Calculated properties

r²SCAN gives an O atom (neighbours Ga at 1.78 Å (which has 4 O), Zn at 1.93 Å (5 O), In at 2.16 Å (5 O); 2.53 Å from the defect) at interstitial H (charge -1; as H on metal; nearest metals Zn at 1.7 Å, In at 1.8 Å, Ga at 3.0 Å, Zn at 3.0 Å and Ga at 3.5 Å) in amorphous InGaZnO4 (cooled at 270 K/ps) (remark: not checked against measurements; a learned potential made the glass; usually not the lowest form at this charge; without the cell's charged background, about 0.2 eV higher per unit of positive charge; with the core hole its sign may differ) an initial-state oxygen 1s core-electron binding energy minus its mean value in the film without defects of -0.49 eV and a defect-induced initial-state shift in the O 1s binding energy of the same atom of -0.53 eV.